DFT results

Calculations on the PtCl3(OH)²⁻ ion in water solution (square-planar geometry, singlet state) with ωB97M-V/SMD//B3LYP-D4 with no outer waters yield a lowest Pt–Cl Wiberg bond index of 0.43, a maximum Pt–Cl Wiberg bond index of 0.45 and a bond order between platinum and coordinated OH⁻ from Wiberg analysis of 0.45.

With ωB97M-V/SMD//B3LYP-D4 with no outer waters, we obtain for [PtCl3(OH)2(H2O)]- in aqueous media (geometry: octahedral, multiplicity: 1) (remark: a species may have a lower form) a lowest Pt–Cl Wiberg bond index of 0.45, a maximum Pt–Cl Wiberg bond index of 0.48, a lowest Pt–OH Wiberg bond index of 0.48, a maximum Pt–OH Wiberg bond index of 0.62 and a Wiberg bond order between Pt and coordinated water of 0.26.